Simulation summary

Q: What does optB88-vdW//rev-vdW-DF2 give for the reaction CH3NCCH2* → CH3NCCH* + H* on Ru(10-11) (remark: not checked against measurements)?
A: The reaction energy (each species adsorbed separately) is -0.14 eV.